Calculated properties

crystal & system & functional & remark & result \\
\hline
freestanding (111)-oriented HfO$_2$ thin film 5 cation layers thick, cut from the ferroelectric orthorhombic Pca2_1 phase & polarization axis c, +1.5% applied biaxial strain, 1 OH⁻ bound to the positively poled surface and as many H⁺ to the negatively poled one per 46 Å² cell & r²SCAN+rVV10 & not checked against measurements & bulk-referenced out-of-plane strain between cation planes 1 and 2 (labeled from the face with positive bound polarization charge) -0.6 %; bulk-referenced out-of-plane strain between cation planes 2 and 3 (labeled from the face with positive bound polarization charge) -0.2 %; bulk-referenced out-of-plane strain between cation planes 3 and 4 (labeled from the face with positive bound polarization charge) 0.1 %; bulk-referenced out-of-plane strain between cation planes 4 and 5 (labeled from the face with positive bound polarization charge) -0.5 % \\
amorphous InGaZnO_x (In/Ga/Zn molar ratio 1/4/1) & O atom (neighbours Ga at 1.87 Å (which has 4 O), Ga at 1.95 Å (4 O), Ga at 2.14 Å (5 O), Ga at 2.30 Å (6 O); 3.93 Å from the defect) at an O vacancy holding one H (charge +1; as H on metal; the missing O was bonded to 1 In and 2 Ga; nearest metals Ga at 1.9 Å, In at 2.5 Å, Ga at 2.9 Å, Ga at 2.9 Å and Ga at 3.3 Å) & r²SCAN & such values missed their lab check; a learned potential made the glass & electric quadrupole coupling constant C_Q of the O-17 nucleus 4.24 MHz; quadrupolar asymmetry 0.78 \\